First-principles data

HSE06 on r²SCAN geometries run on amorphous InGaZnO4, In atom (with a share of the trapped electrons; neighbours O at 2.09, 2.21, 2.28 and 2.36 Å; nearest metal Zn at 2.52 Å; 2.92 Å from the defect) at interstitial H (charge -1; as a hydroxyl; nearest metals Zn at 2.6 Å, Ga at 2.7 Å, In at 2.7 Å, Zn at 2.8 Å and Ga at 2.8 Å) (remark: such values missed their lab check, which had only other elements; a learned potential made the glass; metals trap two of the electrons, and in HSE06 such forms are almost never as stable as charge +1) finished: C_Q(¹¹⁵In) = -379 MHz, EFG tensor asymmetry = 0.33